With DFT-r2SCAN, we obtain for a neutral Mg interstitial in SrMgIrO6 in P312 (27-atom cell) a density of states within about 0.4 eV of the Fermi level of 0.588 states/eV per atom. Calculations on HfSeH2 in R-3m, No. 166 with rVV10 (remark: without LO-TO splitting) yield a highest zone-center phonon frequency of 1292 cm⁻¹. With PBEsol+D3, we obtain for CdZnS2 (0 1 0) in Cm, No. 8 (9.8 Å slab) an electron affinity of 3.94 eV. Calculations on TiVC (1 0 0) in I-4m2, No. 119 (4.1 Å slab) with DFT-HSE06 yield an ionization potential of 3.59 eV. Calculations on a Sn-for-Si substitution in beta-molybdenum disilicide in P6222, No. 180 (2.78% Sn doping) with DFT-r2SCAN yield a lattice constant a of 4.608 Å, a lattice constant c of 6.605 Å, a mean distance from the doped site to its 10 nearest neighbours of 2.701 Å and a change in volume per atom of 1.431 %. With DFT-r2SCAN, we obtain for a Zn-for-Ni substitution (site 1 of 2) in Pt5Ni3 in P4/mmm, No. 123 (8.33% Zn doping) a density of states within about 0.4 eV of the Fermi level of 0.876 states/eV per atom, a spin polarisation near the Fermi level of -42.25 %, a net spin moment of the cell of 15.49 μB and a largest spin moment on one atom of 0.969 μB. With DFT-HSE06, we obtain for a neutral vacant Sr site in SrAg6Sn2 in P4/mmm, No. 123 (36-atom cell, μi = μi(pure element)) (remark: doubtful: it includes the strain energy of another functional's geometry) a formation energy of 3.33 eV. With r2SCAN0, we obtain for Ca4H3F5 in P-43m, No. 215 (remark: doubtful: it includes the strain energy of another functional's geometry) an energy of mixing from CaF2 and CaH2 in the Fm-3m structure of 8.476 meV/atom. With DFT-PBEsol, we obtain for a Cs-for-K substitution in K2AuMnBr6 in P-1, No. 2 (substitution level 1/6) a net spin moment of the cell of 12 μB and a largest spin moment on one atom of 3.709 μB. With DFT-HSE06, we obtain for GaAlSb2 (1 0 0) in Pmn21, No. 31 (4.3 Å slab) an electron affinity of 3.61 eV. With rev-vdW-DF2, we obtain for a Se-for-P substitution (next to 3 Nb and 3 Ti) in TiNb3C2P2 in P3m1, No. 156 (substitution level 1/8) a density of states within about 0.4 eV of the Fermi level of 0.314 states/eV per atom. Calculations on sodium zirconium chloride in R-3, No. 148 with DFT (LDA) yield a hole mass (harmonic mean over directions) of 1.186 m_e. With DFT-HSE06, we obtain for CoPt8 (1 1 0) in I4/mmm, No. 139 (5.8 Å slab) a density of states within about 0.2 eV of the Fermi level of 0.643 states/eV per atom, a spin polarisation near the Fermi level of -9.34 % and a largest spin moment on one atom of 2.557 μB. Calculations on Ca3MgIn (0 0 1) in Cmcm, No. 63 (8.2 Å slab) with DFT-PBEsol yield a density of states within about 0.2 eV of the Fermi level of 0.771 states/eV per atom. Calculations on neutral Co on the In site (7-fold site) in Co3In7 in Im-3m, No. 229 (40 atoms per supercell) with DFT-r2SCAN yield a density of states within about 0.4 eV of the Fermi level of 0.492 states/eV per atom, a spin polarisation near the Fermi level of -52.15 %, a net spin moment of the cell of 16.66 μB and a largest spin moment on one atom of 2.114 μB. With DFT-r2SCAN, we obtain for Pb substituting for Al (next to 6 Al and 6 Co) in Co2Al5 in P63/mmc (1 in 20) a lattice constant a of 7.730 Å, a lattice constant c of 7.547 Å, a mean distance from the doped site to its 12 nearest neighbours of 2.697 Å and a change in volume per atom of 3.788 %. With DFT-HSE06, we obtain for Sc3Ru2Cu (1 1 0) in P4/mmm, No. 123 (4.5 Å slab) a work function of 3.79 eV. With PBEsol+DMFT, we obtain for neutral vanadium on the Co site in V2MoCo in Fm-3m, No. 225 (32 atoms per supercell) a largest lasting moment of a d shell in the paramagnet of 0.504 μB and a largest instantaneous moment of a d shell of 1.863 μB. With DFT-r2SCAN, we obtain for a neutral vacant Ag site in Ba2MgAg2 in P4/mbm, No. 127 (30-atom cell, μi = μi(pure element)) a formation energy of 0.45 eV. Calculations on Na substituting for Fe in FeGa3 in P42/mnm (1 in 8) with r2SCAN+rVV10 (remark: doubtful) yield a net spin moment of the cell of 1.072 μB and a largest spin moment on one atom of 1.223 μB. Calculations on LaCrSe3 (0 1 0) in Pnma, No. 62 (7.9 Å slab) with DFT-r2SCAN yield a net magnetic moment of 0.60 μB per atom. Calculations on Fe4PtNi in Pmmm, No. 47 with DFT-HSE06 (remark: doubtful: it includes the strain energy of another functional's geometry) yield a formation energy of -0.18 eV per atom. With DFT-r2SCAN, we obtain for Ti6Ni3AgAl2 in I4mm, No. 107 a formation energy of -0.26 eV per atom. With v2-sregTM, we obtain for FeCoNi4S8 in I-4m2, No. 119 a density of states within about 0.4 eV of the Fermi level of 0.524 states/eV per atom. With MS-PBEl, we obtain for Pt2Sn (1 0 0) in I4/mmm, No. 139 (9.8 Å slab) (remark: doubtful: it includes the strain energy of another functional's geometry) a surface energy of 1.39 J/m². Calculations on Cu5Zn6 in Immm, No. 71 with DFT-r2SCAN yield a volume of 13.0 Å³ per atom. With DFT-PBEsol, we obtain for InGaAsSb (0 1 0) in Cm, No. 8 (4.3 Å slab) an ionization potential of 5.00 eV. With DFT-r2SCAN, we obtain for La2SnO (0 0 1) in P4/nmm, No. 129 (9.2 Å slab) a mean distance to the nearest neighbour of 2.620 Å, a distance between the film's outermost nuclei of 6.177 Å and a shortest distance between two atoms of 2.283 Å. With DFT-HSE06, we obtain for a sheet of CoC4N2H4Cl2 an ionization potential of 6.62 eV. Calculations on a neutral vacant Ga site (4-fold site) in La2Ag4InGa3 in P-4m2, No. 115 (30-atom cell, μi = μi(pure element)) with DFT-r2SCAN yield a formation energy of 1.44 eV. With DFT-r2SCAN, we obtain for the (010) surface of Sc2WBiO8 in Cmmm (6.9 Å film) a mean distance to the nearest neighbour of 1.966 Å, a distance between the film's outermost nuclei of 6.315 Å and a shortest distance between two atoms of 1.798 Å. Calculations on SrCo4Ge6 (0 0 1) in I-42m, No. 121 (8.5 Å slab) with DFT-PBEsol yield an ionization potential of 4.36 eV.